Relaxed structures from a DFT study of C on Si's site near the interface of SiO2 on the polar faces of 4H-SiC

They can include metastable forms and reference structures, such as a clean host or a free molecule. Learned potentials proposed many of the starting structures, and made any amorphous part.

A periodic cell (C92H8O63Si119, charge +4), relaxed in r2SCAN:
282
Lattice="11.0972 0 0 -0.4268 11.089 0 -0.8096 0.6209 25.9901" pbc="T T T"
C 4.045 4.629 0.483
C 4.927 1.629 0.642
C 3.171 7.628 0.6
C 10.85 0.114 0.738
C 7.962 1.04 0.706
C 1.881 2.385 0.745
C 0.947 5.274 0.676
C 9.211 6.04 0.748
C 6.168 6.856 0.681
C 8.283 9.029 0.684
C 2.317 10.568 0.737
C 10.003 3.038 0.757
C 7.019 3.882 0.759
C 0.195 8.295 0.78
C 5.301 9.817 0.765
Si 3.619 2.903 1.226
Si 2.759 5.877 1.162
Si 6.572 2.175 1.345
Si 5.722 5.134 1.282
Si 7.838 7.355 1.349
Si 4.872 8.094 1.319
Si 1.906 8.838 1.33
Si 7.019 10.328 1.258
Si 1.453 0.665 1.366
Si 0.581 3.563 1.382
Si 8.724 4.301 1.374
Si -0.223 6.631 1.444
Si 9.977 9.518 1.367
Si 4.024 11.049 1.354
Si 9.628 1.362 1.488
C 2.744 5.847 3.113
C 6.597 2.151 3.228
C 3.618 2.901 3.157
C 8.734 4.362 3.245
C 5.725 5.112 3.184
C 7.884 7.318 3.22
C 4.879 8.074 3.204
C 1.907 8.812 3.221
C 10.005 9.527 3.249
C 7.037 10.315 3.18
C 4.036 11.038 3.236
C 1.468 0.675 3.25
C 9.602 1.393 3.323
C 0.614 3.613 3.254
C -0.221 6.576 3.275
Si 5.303 3.392 3.842
Si 2.338 4.131 3.819
Si 4.447 6.349 3.823
Si 6.585 8.583 3.835
Si 6.166 0.434 3.864
Si 3.182 1.185 3.856
Si 0.208 1.9 3.922
Si 8.295 2.638 3.89
Si 10.439 4.848 3.889
Si 7.432 5.597 3.853
Si 1.503 7.089 3.854
Si 9.578 7.823 3.894
Si 3.606 9.317 3.867
Si 0.621 10.039 3.88
Si 8.724 10.761 3.899
C 5.315 3.388 5.743
C 2.343 4.134 5.734
C 7.443 5.606 5.744
C 4.454 6.352 5.726
C 1.494 7.085 5.746
C 6.593 8.575 5.732
C 6.173 0.425 5.757
C 3.186 1.181 5.761
C 0.202 1.907 5.797
C 8.298 2.642 5.771
C 10.442 4.86 5.768
C 9.587 7.819 5.77
C 3.61 9.313 5.76
C 0.624 10.04 5.775
C 8.726 10.765 5.781
Si 1.486 0.678 6.412
Si 9.581 1.407 6.397
Si 6.589 2.145 6.388
Si 3.615 2.899 6.394
Si 0.64 3.637 6.388
Si 8.728 4.37 6.379
Si 5.732 5.117 6.366
Si 2.765 5.851 6.387
Si -0.213 6.588 6.377
Si 7.867 7.337 6.369
Si 4.888 8.076 6.377
Si 1.912 8.81 6.397
Si 10.016 9.544 6.407
Si 7.019 10.288 6.405
Si 4.041 11.035 6.4
C 7.865 7.351 8.246
C 1.485 0.687 8.305
C 9.578 1.408 8.276
C 6.584 2.14 8.275
C 3.618 2.9 8.297
C 0.646 3.644 8.273
C 8.731 4.374 8.261
C 5.73 5.126 8.253
C 2.764 5.859 8.286
C -0.209 6.598 8.254
C 4.891 8.082 8.274
C 1.912 8.816 8.289
C 10.013 9.554 8.293
C 7.017 10.297 8.299
C 4.04 11.038 8.3
Si 9.167 6.132 8.839
Si 7.878 0.93 8.944
Si 1.918 2.415 8.944
Si 10.041 3.124 8.872
Si 6.993 3.868 8.858
Si 4.039 4.622 8.933
Si 1.061 5.362 8.925
Si 6.169 6.846 8.902
Si 3.196 7.582 8.93
Si 0.206 8.317 8.914
Si 8.3 9.064 8.924
Si 5.316 9.8 8.945
Si 2.343 10.539 8.938
Si -0.654 11.283 8.928
Si 4.89 1.664 8.965
C 10.058 3.114 10.746
C 6.982 3.861 10.715
C 9.163 6.144 10.689
C 4.041 4.632 10.84
C 1.057 5.364 10.832
C 6.168 6.852 10.797
C 3.198 7.592 10.835
C 0.195 8.318 10.801
C 8.293 9.073 10.822
C 2.339 10.55 10.83
C -0.663 11.301 10.818
C 7.88 0.944 10.86
C 4.886 1.673 10.901
C 1.914 2.435 10.85
C 5.313 9.811 10.853
Si 8.712 4.395 11.129
Si 1.474 0.707 11.447
Si 5.765 5.123 11.418
Si -0.258 6.588 11.423
Si 7.874 7.331 11.417
Si 1.893 8.828 11.447
Si 10.011 9.572 11.427
Si 9.585 1.45 11.503
Si 6.604 2.181 11.519
Si 3.604 2.932 11.545
Si 0.607 3.652 11.497
Si 2.764 5.874 11.484
Si 4.901 8.091 11.497
Si 7.011 10.313 11.505
Si 4.03 11.031 11.542
C 8.773 4.328 12.854
C 1.49 0.702 13.296
C 5.837 5.096 13.29
C -0.27 6.549 13.314
C 7.917 7.281 13.302
C 1.883 8.817 13.309
C 10.029 9.576 13.284
C 0.583 3.647 13.435
C 2.797 5.883 13.378
C 4.936 8.081 13.425
C 7.022 10.305 13.399
C 9.596 1.466 13.463
C 6.631 2.185 13.47
C 3.598 2.948 13.499
C 4.038 11.007 13.472
Si 7.641 5.466 13.844
Si 10.208 4.823 13.898
Si 1.425 7.102 13.941
Si 9.608 7.838 13.879
Si 0.622 10.076 13.933
Si 3.164 1.183 14.034
Si 0.23 1.903 14.05
Si 8.36 2.903 13.95
Si 5.355 3.448 14.035
Si 4.558 6.334 13.957
Si 6.672 8.549 14.029
Si 8.739 10.797 13.99
Si 2.253 4.231 14.095
Si 3.552 9.246 14.078
Si 6.168 0.455 14.155
C 8.723 4.453 15.179
H 1.259 7.168 15.385
O 9.571 7.956 15.495
O 5.535 3.694 15.642
O 4.814 6.224 15.566
O 7.032 8.561 15.641
O 0.669 10.25 15.565
O 8.771 10.527 15.603
O 2.932 1.083 15.65
O 0.413 1.692 15.693
O 1.983 4.532 15.686
O 3.283 8.954 15.656
O 5.958 0.407 15.776
Si 8.534 9.017 16.186
Si 1.511 0.58 16.287
H 8.697 4.505 16.264
Si 5.2 4.992 16.566
H 10.257 1.715 17.102
Si 2.4 5.172 17.139
O 2.454 6.787 17.127
Si 3.082 8.289 17.145
C 6.216 0.662 17.151
O 7.202 1.616 17.229
O 3.887 4.624 17.414
O 5.02 1.128 17.713
O 6.273 5.405 17.682
O 4.578 8.293 17.729
O 8.867 8.929 17.729
O 6.204 10.539 17.719
O 1.607 0.444 17.876
O 9.786 1.373 17.87
O 2.083 9.142 18.075
Si 8.386 2.014 18.316
O 1.516 4.56 18.339
O 8.544 3.646 18.377
Si 5.633 9.207 18.533
O 8.87 6.388 18.606
Si 8.407 7.921 18.913
Si 4.669 2.103 19.015
O 6.81 8.185 18.963
Si 1.46 10.337 18.973
O 3.113 2.571 19.074
O 5.643 3.358 19.124
Si 5.913 4.95 19.245
Si 8.675 4.951 19.361
Si 1.973 3.598 19.585
O 8.004 1.353 19.74
O 0.045 9.996 19.652
H 4.814 5.711 19.828
O 4.915 9.7 19.871
O 0.646 2.83 20.123
O 7.255 5.119 20.135
O 2.498 10.678 20.187
O 4.948 1.221 20.328
O 9.112 8.414 20.27
O 9.87 4.691 20.408
Si 4.058 10.802 20.648
O 2.489 4.529 20.849
Si 10.07 9.606 20.79
Si -0.466 3.459 21.14
Si 8.62 1.078 21.206
O 9.144 10.853 21.248
O 9.559 2.35 21.6
O 1.087 6.627 21.707
Si 1.653 5.149 22.098
O -0.21 8.99 22.059
O 7.35 0.913 22.225
O 4.515 10.636 22.199
O 0.385 4.14 22.377
Si 0.241 7.592 22.69
Si 5.614 11.484 23.039
O 9.996 6.755 23.149
O 2.49 5.396 23.483
O 5.215 1.507 23.853
O 1.182 7.87 24.001
O 8.8 4.458 24.091
O 4.197 3.693 24.247
O 9.731 2.021 24.282
O 5.056 5.996 24.288
O 3.963 8.22 24.259
O 6.725 8.197 24.292
O 2.379 10.122 24.316
O 8.719 10.354 24.324
O 6.148 10.602 24.287
O -0.002 11.248 24.312
O 2.61 1.612 24.366
Si 9.585 5.858 24.394
Si 3.67 5.152 24.556
Si 4.084 2.191 24.731
Si 2.449 8.563 24.715
Si 5.326 7.511 24.786
Si 7.323 9.655 24.802
Si 9.628 11.62 24.845
Si 1.498 11.333 24.869
Si 8.778 3.106 25.011
O 7.422 2.127 25.324
O -0.121 5.726 25.29
O 8.6 6.771 25.352
H 0.989 3.022 25.639
H 6.235 4.48 25.653
H -0.637 8.864 25.674
H 4.463 10.45 25.661

A periodic cell (C92H8O63Si119, charge -1, net moment 1 μB), relaxed in r2SCAN:
282
Lattice="11.0972 0 0 -0.4268 11.089 0 -0.8096 0.6209 25.9901" pbc="T T T"
C 4.053 4.636 0.488
C 4.932 1.635 0.646
C 3.165 7.634 0.617
C 7.956 1.051 0.743
C 0.971 5.304 0.729
C 6.155 6.866 0.694
C 8.273 9.036 0.697
C 10.846 0.121 0.753
C 1.886 2.39 0.757
C 10.009 3.059 0.776
C 7.028 3.899 0.775
C 9.183 6.074 0.803
C 0.181 8.297 0.799
C 5.3 9.822 0.782
C 2.313 10.571 0.754
Si 3.627 2.903 1.233
Si 2.756 5.859 1.169
Si 5.728 5.134 1.293
Si 7.851 7.328 1.348
Si 4.874 8.09 1.333
Si 1.892 8.828 1.339
Si 7.03 10.328 1.278
Si 1.453 0.673 1.381
Si 6.588 2.186 1.355
Si 0.601 3.58 1.387
Si 8.734 4.325 1.382
Si -0.228 6.593 1.434
Si 9.979 9.509 1.375
Si 4.03 11.05 1.364
Si 9.635 1.374 1.497
C 2.751 5.85 3.124
C 6.589 2.16 3.239
C 3.616 2.906 3.166
C 5.724 5.12 3.195
C 7.873 7.326 3.232
C 4.874 8.082 3.217
C 1.903 8.812 3.23
C 7.032 10.317 3.195
C 4.032 11.046 3.243
C 1.466 0.675 3.262
C 9.598 1.399 3.332
C 0.614 3.617 3.264
C 8.733 4.365 3.258
C -0.225 6.583 3.286
C 9.997 9.533 3.259
Si 5.306 3.395 3.842
Si 2.335 4.134 3.824
Si 4.446 6.35 3.821
Si 6.587 8.579 3.836
Si 6.17 0.436 3.865
Si 3.18 1.186 3.86
Si 0.207 1.903 3.917
Si 8.294 2.639 3.894
Si 10.444 4.853 3.892
Si 7.434 5.601 3.855
Si 1.495 7.077 3.852
Si 9.579 7.813 3.886
Si 3.605 9.315 3.868
Si 0.618 10.034 3.882
Si 8.721 10.763 3.9
C 2.341 4.13 5.74
C 4.451 6.349 5.733
C 6.588 8.571 5.742
C 6.166 0.424 5.762
C 3.182 1.177 5.768
C 0.197 1.902 5.8
C 8.294 2.64 5.777
C 5.309 3.386 5.751
C 10.438 4.856 5.774
C 7.439 5.603 5.751
C 1.49 7.08 5.751
C 9.581 7.815 5.773
C 3.604 9.309 5.765
C 0.618 10.035 5.781
C 8.72 10.762 5.785
Si 1.48 0.676 6.412
Si 9.575 1.404 6.396
Si 6.584 2.146 6.389
Si 3.61 2.899 6.394
Si 0.638 3.636 6.387
Si 8.724 4.369 6.38
Si 5.728 5.118 6.369
Si 2.759 5.852 6.387
Si -0.218 6.586 6.377
Si 7.862 7.336 6.37
Si 4.883 8.076 6.379
Si 1.906 8.807 6.396
Si 10.007 9.54 6.406
Si 7.011 10.287 6.405
Si 4.035 11.033 6.4
C 1.481 0.687 8.306
C 9.575 1.41 8.275
C 6.581 2.144 8.279
C 3.615 2.903 8.301
C 0.644 3.644 8.27
C 8.729 4.375 8.264
C 5.729 5.128 8.258
C 2.761 5.859 8.29
C -0.214 6.6 8.257
C 7.863 7.351 8.252
C 4.888 8.085 8.28
C 1.908 8.817 8.293
C 10.009 9.555 8.295
C 7.014 10.298 8.303
C 4.036 11.04 8.304
Si 9.162 6.132 8.842
Si 7.873 0.936 8.937
Si 1.911 2.42 8.938
Si 10.039 3.127 8.866
Si 6.992 3.874 8.86
Si 4.035 4.628 8.931
Si 1.053 5.365 8.917
Si 6.164 6.851 8.902
Si 3.19 7.585 8.927
Si 0.198 8.322 8.911
Si 8.294 9.068 8.923
Si 5.31 9.806 8.941
Si 2.335 10.544 8.935
Si -0.663 11.286 8.922
Si 4.885 1.671 8.961
C 10.052 3.123 10.731
C 6.987 3.868 10.72
C 9.162 6.144 10.695
C 1.913 2.437 10.848
C 4.041 4.636 10.841
C 1.054 5.368 10.83
C 6.168 6.856 10.803
C 3.196 7.597 10.836
C 0.195 8.323 10.802
C 8.292 9.079 10.826
C 2.337 10.555 10.833
C -0.663 11.302 10.817
C 7.879 0.949 10.86
C 4.886 1.677 10.9
C 5.312 9.816 10.856
Si 8.733 4.38 11.131
Si 1.476 0.705 11.433
Si 5.773 5.117 11.412
Si -0.255 6.588 11.408
Si 7.883 7.327 11.409
Si 1.897 8.827 11.432
Si 10.016 9.571 11.412
Si 9.593 1.454 11.476
Si 6.606 2.184 11.501
Si 3.606 2.929 11.523
Si 0.606 3.647 11.473
Si 2.767 5.871 11.464
Si 4.906 8.089 11.481
Si 7.016 10.313 11.489
Si 4.032 11.032 11.524
C 8.739 4.361 12.858
C 1.481 0.707 13.294
C 5.817 5.109 13.295
C -0.278 6.559 13.307
C 7.904 7.298 13.307
C 1.878 8.825 13.307
C 10.021 9.588 13.282
C 0.569 3.654 13.432
C 2.784 5.889 13.371
C 4.924 8.09 13.426
C 7.015 10.317 13.4
C 9.587 1.48 13.455
C 6.621 2.196 13.468
C 3.586 2.951 13.492
C 4.033 11.019 13.472
Si 7.64 5.469 13.829
Si 9.606 7.84 13.85
Si 8.362 2.906 13.93
Si 10.202 4.824 13.876
Si 4.552 6.336 13.927
Si 1.423 7.101 13.91
Si 0.621 10.073 13.906
Si 3.16 1.184 14.005
Si 0.224 1.904 14.011
Si 5.348 3.449 14
Si 6.671 8.551 14.002
Si 3.554 9.249 14.045
Si 8.739 10.805 13.959
Si 6.171 0.46 14.116
Si 2.252 4.227 14.056
C 8.734 4.445 15.181
H 1.264 7.166 15.358
O 9.57 7.961 15.481
O 2.927 1.092 15.639
O 5.502 3.686 15.632
O 4.778 6.233 15.562
O 7.022 8.574 15.638
O 0.67 10.243 15.556
O 8.768 10.539 15.59
O 0.394 1.685 15.682
O 2.015 4.519 15.677
O 3.291 8.977 15.651
O 5.963 0.418 15.771
Si 8.53 9.024 16.145
Si 1.504 0.581 16.247
H 8.72 4.493 16.266
Si 5.191 4.996 16.527
H 10.217 1.645 17.012
C 6.207 0.675 17.11
Si 2.412 5.177 17.108
O 2.452 6.794 17.133
Si 3.082 8.295 17.111
O 7.195 1.633 17.227
O 3.9 4.649 17.433
O 5.006 1.152 17.69
O 6.275 5.402 17.652
O 4.571 8.294 17.729
O 8.859 8.936 17.702
O 6.191 10.555 17.72
O 9.79 1.391 17.843
O 1.605 0.441 17.852
O 2.093 9.138 18.074
Si 8.388 2.013 18.299
O 1.522 4.578 18.321
O 8.538 3.645 18.398
Si 5.627 9.218 18.512
O 8.867 6.395 18.604
Si 8.406 7.936 18.884
Si 1.467 10.345 18.948
Si 4.662 2.114 18.992
O 6.808 8.197 18.953
O 3.106 2.583 19.075
O 5.631 3.372 19.129
Si 5.9 4.965 19.207
Si 8.664 4.96 19.361
Si 1.969 3.625 19.572
O 8.026 1.343 19.726
O 0.062 10 19.655
H 4.811 5.737 19.794
O 4.915 9.703 19.862
O 0.635 2.858 20.098
O 7.234 5.141 20.114
O 9.115 8.427 20.24
O 2.508 10.693 20.165
O 4.953 1.228 20.301
O 9.851 4.704 20.418
Si 4.068 10.813 20.642
O 2.485 4.548 20.837
Si 10.082 9.6 20.79
Si -0.466 3.473 21.14
Si 8.625 1.075 21.205
O 9.155 10.853 21.234
O 9.566 2.35 21.578
O 1.073 6.623 21.713
O -0.213 8.967 22.05
Si 1.663 5.157 22.114
O 7.343 0.918 22.198
O 4.529 10.653 22.184
O 0.402 4.131 22.362
Si 0.233 7.577 22.728
Si 5.617 11.505 23.058
O 9.999 6.747 23.178
O 2.512 5.401 23.472
O 5.2 1.54 23.818
O 1.193 7.872 24.001
O 8.828 4.463 24.092
O 4.176 3.697 24.236
O 9.733 2.035 24.288
O 5.045 6.013 24.282
O 3.948 8.227 24.265
O 6.682 8.24 24.277
O 2.352 10.122 24.315
O 8.705 10.381 24.323
O 6.156 10.636 24.29
O -0.009 11.267 24.323
O 2.62 1.6 24.364
Si 9.598 5.87 24.471
Si 3.671 5.159 24.595
Si 4.083 2.2 24.758
Si 5.314 7.523 24.82
Si 2.443 8.571 24.76
Si 7.318 9.668 24.837
Si 1.49 11.336 24.905
Si 9.62 11.639 24.882
Si 8.783 3.127 25.044
O 7.428 2.152 25.326
O -0.086 5.663 25.284
O 8.569 6.781 25.341
H 0.993 3.025 25.652
H 6.247 4.501 25.67
H -0.65 8.872 25.693
H 4.459 10.458 25.679

A periodic cell (C92H8O63Si119, charge +1, net moment 1 μB), relaxed in r2SCAN:
282
Lattice="11.0972 0 0 -0.4268 11.089 0 -0.8096 0.6209 25.9901" pbc="T T T"
C 4.051 4.626 0.497
C 4.927 1.627 0.641
C 3.167 7.624 0.622
C 7.955 1.036 0.728
C 0.962 5.294 0.715
C 6.153 6.855 0.691
C 8.272 9.021 0.695
C 10.844 0.11 0.752
C 1.88 2.379 0.756
C 10.007 3.045 0.774
C 7.027 3.884 0.77
C 9.179 6.06 0.81
C 0.181 8.286 0.798
C 5.299 9.811 0.779
C 2.312 10.558 0.752
Si 3.621 2.893 1.229
Si 2.749 5.852 1.162
Si 6.588 2.17 1.343
Si 5.73 5.125 1.285
Si 7.845 7.32 1.349
Si 4.873 8.082 1.328
Si 1.894 8.818 1.339
Si 7.028 10.317 1.265
Si 1.453 0.658 1.374
Si 0.597 3.573 1.378
Si 8.731 4.311 1.386
Si -0.229 6.587 1.433
Si 9.978 9.499 1.37
Si 4.028 11.039 1.357
Si 9.628 1.361 1.489
C 2.752 5.84 3.121
C 6.596 2.147 3.232
C 3.622 2.894 3.16
C 5.729 5.107 3.19
C 7.878 7.316 3.231
C 4.881 8.069 3.214
C 1.908 8.803 3.229
C 7.037 10.309 3.188
C 4.037 11.033 3.239
C 1.47 0.666 3.257
C 9.604 1.385 3.326
C 0.62 3.606 3.258
C 8.737 4.352 3.26
C -0.219 6.569 3.285
C 10.003 9.519 3.254
Si 5.311 3.385 3.841
Si 2.343 4.124 3.818
Si 4.451 6.339 3.822
Si 6.593 8.57 3.836
Si 6.172 0.427 3.86
Si 3.187 1.176 3.855
Si 0.212 1.893 3.919
Si 8.3 2.63 3.889
Si 10.447 4.842 3.89
Si 7.439 5.592 3.853
Si 1.501 7.072 3.85
Si 9.583 7.805 3.887
Si 3.61 9.306 3.865
Si 0.622 10.026 3.879
Si 8.728 10.75 3.897
C 5.322 3.38 5.745
C 2.352 4.125 5.733
C 7.451 5.595 5.747
C 4.464 6.343 5.729
C 1.503 7.074 5.748
C 6.599 8.566 5.737
C 6.179 0.417 5.756
C 3.193 1.172 5.761
C 0.21 1.896 5.796
C 8.305 2.631 5.772
C 10.451 4.849 5.77
C 9.594 7.808 5.77
C 3.617 9.304 5.761
C 0.631 10.03 5.775
C 8.733 10.755 5.78
Si 1.493 0.668 6.408
Si 9.589 1.395 6.391
Si 6.596 2.137 6.384
Si 3.623 2.892 6.39
Si 0.65 3.628 6.384
Si 8.737 4.36 6.377
Si 5.741 5.11 6.366
Si 2.774 5.843 6.384
Si -0.205 6.578 6.374
Si 7.876 7.327 6.367
Si 4.896 8.067 6.375
Si 1.919 8.799 6.394
Si 10.021 9.532 6.403
Si 7.026 10.278 6.401
Si 4.048 11.026 6.396
C 7.878 7.337 8.245
C 1.496 0.674 8.3
C 9.592 1.395 8.267
C 6.597 2.13 8.271
C 3.63 2.889 8.293
C 0.66 3.631 8.263
C 8.745 4.36 8.257
C 5.743 5.114 8.252
C 2.776 5.846 8.283
C -0.197 6.586 8.251
C 4.903 8.069 8.273
C 1.924 8.804 8.287
C 10.026 9.54 8.288
C 7.03 10.284 8.296
C 4.052 11.027 8.297
Si 9.179 6.117 8.835
Si 7.891 0.922 8.929
Si 1.928 2.406 8.934
Si 10.056 3.11 8.86
Si 7.009 3.86 8.853
Si 4.051 4.612 8.927
Si 1.07 5.35 8.915
Si 6.181 6.835 8.898
Si 3.206 7.571 8.924
Si 0.215 8.305 8.907
Si 8.313 9.05 8.914
Si 5.326 9.79 8.935
Si 2.352 10.529 8.93
Si -0.645 11.271 8.918
Si 4.9 1.657 8.954
C 10.072 3.1 10.723
C 7.005 3.85 10.71
C 9.183 6.124 10.686
C 7.899 0.928 10.847
C 1.931 2.418 10.842
C 4.059 4.617 10.836
C 1.074 5.348 10.823
C 6.187 6.835 10.797
C 3.215 7.577 10.829
C 0.216 8.303 10.797
C 8.318 9.052 10.812
C 5.332 9.794 10.847
C 2.357 10.536 10.826
C -0.643 11.282 10.812
C 4.903 1.661 10.893
Si 8.753 4.36 11.121
Si 1.497 0.687 11.429
Si 5.791 5.099 11.408
Si -0.232 6.567 11.403
Si 7.904 7.304 11.401
Si 1.919 8.808 11.43
Si 10.039 9.551 11.408
Si 9.611 1.433 11.469
Si 6.628 2.166 11.482
Si 3.62 2.914 11.522
Si 0.625 3.63 11.467
Si 2.784 5.853 11.463
Si 4.924 8.067 11.477
Si 7.044 10.285 11.46
Si 4.053 11.014 11.512
C 8.763 4.343 12.846
C 1.508 0.691 13.288
C 5.841 5.087 13.29
C -0.251 6.538 13.302
C 7.931 7.274 13.298
C 1.906 8.811 13.3
C 10.05 9.565 13.277
C 0.587 3.634 13.418
C 2.805 5.873 13.364
C 4.948 8.065 13.421
C 7.056 10.281 13.362
C 9.612 1.457 13.451
C 6.648 2.176 13.451
C 3.604 2.939 13.491
C 4.066 11.005 13.469
Si 7.662 5.444 13.821
Si 9.634 7.816 13.845
Si 8.393 2.891 13.913
Si 10.225 4.804 13.867
Si 4.572 6.309 13.933
Si 1.45 7.088 13.91
Si 0.65 10.059 13.907
Si 8.773 10.779 13.948
Si 6.226 0.426 14.006
Si 3.184 1.172 14.005
Si 0.252 1.887 14.014
Si 5.367 3.428 14.002
Si 6.696 8.52 13.989
Si 3.582 9.228 14.04
Si 2.258 4.22 14.061
C 8.757 4.423 15.172
H 1.288 7.17 15.357
O 9.602 7.932 15.476
O 2.965 1.067 15.633
O 5.535 3.643 15.63
O 4.79 6.183 15.56
O 7.047 8.553 15.623
O 3.327 8.979 15.643
O 0.693 10.236 15.551
O 8.77 10.513 15.584
O 0.431 1.678 15.679
O 1.955 4.548 15.661
O 5.766 11.358 15.732
Si 8.561 8.985 16.138
Si 1.54 0.569 16.256
H 8.743 4.473 16.257
Si 5.16 4.933 16.536
C 6.739 0.437 16.88
O 7.344 1.546 17.137
H 10.322 1.741 17.067
Si 2.381 5.186 17.102
O 2.526 6.799 17.116
Si 3.096 8.317 17.111
O 3.839 4.561 17.386
O 6.207 5.361 17.68
O 4.585 8.387 17.744
O 8.861 8.92 17.698
O 6.409 10.521 17.682
O 1.604 0.436 17.855
O 9.861 1.466 17.875
O 4.713 1.179 17.96
O 2.067 9.127 18.048
Si 8.46 2.049 18.348
O 1.447 4.681 18.321
O 8.467 3.668 18.457
Si 5.674 9.234 18.536
O 8.826 6.398 18.621
Si 8.419 7.945 18.907
Si 1.482 10.339 18.948
O 6.818 8.205 18.989
Si 4.443 2.193 19.161
O 2.893 2.661 19.232
Si 5.768 5.026 19.249
O 5.426 3.462 19.297
Si 8.548 5.004 19.422
Si 1.804 3.752 19.622
O 8.016 1.333 19.713
H 4.709 5.905 19.742
O 0.072 10.018 19.665
O 5.053 9.944 19.804
O 0.446 3.016 20.118
O 7.113 5.218 20.136
O 9.129 8.458 20.249
O 2.532 10.614 20.168
O 4.775 1.363 20.526
O 9.673 4.793 20.548
Si 4.061 10.877 20.663
Si 10.085 9.644 20.798
O 2.357 4.654 20.877
Si 8.59 1.091 21.22
Si -0.604 3.571 21.227
O 9.159 10.903 21.227
O 9.458 2.403 21.628
O 1.013 6.695 21.769
O -0.251 9.04 22.095
O 7.307 0.891 22.193
Si 1.572 5.224 22.175
O 4.533 10.58 22.19
O 0.297 4.211 22.439
Si 0.174 7.648 22.77
Si 5.588 11.472 23.055
O 9.94 6.808 23.209
O 2.459 5.433 23.521
O 5.173 1.51 23.817
O 8.809 4.461 24.096
O 1.133 7.919 24.054
O 4.142 3.692 24.226
O 9.742 2.028 24.294
O 5.036 5.995 24.289
O 3.93 8.2 24.264
O 6.674 8.228 24.276
O 2.379 10.127 24.329
O 8.699 10.37 24.325
O 6.147 10.632 24.306
O -0.013 11.239 24.326
O 2.592 1.604 24.373
Si 9.571 5.875 24.465
Si 3.651 5.156 24.591
Si 4.064 2.194 24.74
Si 5.305 7.509 24.808
Si 2.434 8.572 24.76
Si 7.31 9.657 24.828
Si 1.485 11.327 24.897
Si 9.618 11.625 24.873
Si 8.782 3.117 25.034
O 7.429 2.135 25.322
O -0.111 5.668 25.283
O 8.54 6.763 25.361
H 0.99 3.012 25.65
H 6.247 4.491 25.665
H -0.646 8.86 25.692
H 4.459 10.444 25.676
